Computed values

Within r²SCAN+rVV10, the reaction O-Zr(NMe2)3* + H2O → O-Zr(NMe2)2(OH)* + HNMe2 (co-reactant's ligand exchange; following O-H* + Zr(NMe2)4 → O-Zr(NMe2)3* + HNMe2; the grafted Zr is bonded to two O and one OH of the surface) on hydroxylated monoclinic HfO2(001), with 7.6 bridging OH per nm² (in-plane supercell area of 1.06 nm²) is found to have a slab HOMO energy vs. vacuum before reaction of -4.88 eV, a position of the initial slab's lowest empty electronic state relative to E_vac of -1.81 eV and an out-of-plane dipole moment change per cell from the starting surface to the transition state (outward positive) of 0.24 e Å.
The band of the symmetric In-C stretch of CH3 bonded to In (one mode per cell) at the reacting site after the step Hf-O-H* + InMe3 → Hf-O-InMe2* + CH4 (earlier: HfCl4 binds at O-H and loses Cl as HCl, then H2O replaces the grafted group's Cl with OH, releasing HCl (three times)) on α-cristobalite SiO2(101) surface with 4.9 single silanol groups per nm² (in-plane cell area of 1.6 nm²) was studied in r²SCAN+rVV10 (remark: the product may have lower forms), where its average length of the stretching bonds equals 2.140 angstrom and its Cartesian force constant of the bonded pair projected onto the bond axis equals 10.4 eV/Å².